Computed values

When CoNi7 (Fm-3m) (-1% biaxial strain in the (001) plane) is calculated with MVS, the mean density of states in a window of roughly ±0.2 eV centred on EF is 1.383 states/eV per atom, the DOS spin polarization near EF is -83.56 % and the maximum site-projected spin moment is 1.940 μB.

When ZnAu5Ag4 (P2/m) (uniaxial ε_[100] = +1%, ε⊥ = 0) is calculated with hybrid DFT (HSE06), the mean density of states in a window of roughly ±0.2 eV centred on EF is 0.250 states/eV per atom, the energy difference ΔE with respect to the unstrained lattice is 1.802 meV per atom and the axial stress under uniaxial loading (tensile positive) is 1.514 GPa.

When HfAgZn2 (Fm-3m) is calculated with DFT (r2SCAN), the mean density of states in a window of roughly ±0.2 eV centred on EF is 0.428 states/eV per atom, the average vF is 5.645 10⁵ m/s, the Voigt–Reuss–Hill shear modulus is 39.88 GPa, the VRH-averaged elastic modulus E is 107.6 GPa, the c11 is 147.3 GPa and the c12 is 103.7 GPa.

When Mn2Ti7 (C2/m) (-0.8% (001) biaxial strain) is calculated with DFT-PBEsol, the mean density of states in a window of roughly ±0.2 eV centred on EF is 1.066 states/eV per atom, the energy difference ΔE with respect to the unstrained lattice is 1.668 meV per atom and the mean in-plane normal stress in the tension-positive convention is -2.112 GPa.

We ran WC on Sc4CAs2 (I4/mmm) and found that its mean density of states in a window of roughly ±0.2 eV centred on EF is 0.836 states/eV per atom.

When Ga4NAs3 (Cm) (+1.5% shear, axes [010] and [100]) is calculated with DFT (r2SCAN), the mean density of states in a window of roughly ±0.2 eV centred on EF is 0.029 states/eV per atom, the energy difference ΔE with respect to the unstrained lattice is 0.584 meV per atom and the shear stress is 0.640 GPa.

When C11b Cr2Al (I4/mmm) (+0.5% uniaxial strain along [001]) is calculated with TM, the mean density of states in a window of roughly ±0.2 eV centred on EF is 0.828 states/eV per atom, the average vF is 2.836 10⁵ m/s, the energy difference ΔE with respect to the unstrained lattice is 0.210 meV per atom and the axial stress under uniaxial loading (tensile positive) is 1.188 GPa.

When GaHfSc (P4/nmm) is calculated with DFT (r2SCAN), the mean density of states in a window of roughly ±0.2 eV centred on EF is 0.740 states/eV per atom.

We ran DFT-PBEsol on PtIr3Ge2 (P-6m2) and found that its mean density of states in a window of roughly ±0.2 eV centred on EF is 0.398 states/eV per atom.

When InAu6Sb (Pmm2) is calculated with DFT-PBEsol (remark: doubtful: the k-mesh, or the interpolation on it, may be too coarse), the mean density of states in a window of roughly ±0.2 eV centred on EF is 0.307 states/eV per atom.

When Cr2Ir (Cmcm) (-3% biaxial strain in the (001) plane) is calculated with mBEEF (remark: doubtful: the average over energy may be far from the value at the Fermi level itself, and can even change the other way), the mean density of states in a window of roughly ±0.2 eV centred on EF is 1.152 states/eV per atom.

When Cr3Co (Pm-3n) (+0.8% uniaxial strain along [001]) is calculated with DFT (r2SCAN), the mean density of states in a window of roughly ±0.2 eV centred on EF is 0.813 states/eV per atom, the DOS spin polarization near EF is 8.49 % and the maximum site-projected spin moment is 1.478 μB.

When SnFe2 (P63/mmc) is calculated with DFT (r2SCAN), the mean density of states in a window of roughly ±0.2 eV centred on EF is 0.693 states/eV per atom, the DOS spin polarization near EF is -68.75 % and the maximum site-projected spin moment is 2.731 μB.

We ran WC on Pb2Rh (Fm-3m) and found that its mean density of states in a window of roughly ±0.2 eV centred on EF is 0.516 states/eV per atom and its average vF is 7.257 10⁵ m/s.

When Ir3B2 (Imma) (uniaxial strain ∥ [001]: -1.5%) is calculated with DFT (LDA), the mean density of states in a window of roughly ±0.2 eV centred on EF is 0.363 states/eV per atom.

We ran DFT-PBEsol on CuSr (I4/mmm) and found that its mean density of states in a window of roughly ±0.2 eV centred on EF is 0.450 states/eV per atom and its total-energy difference E − E_P63/mmc is 109.9 meV per atom.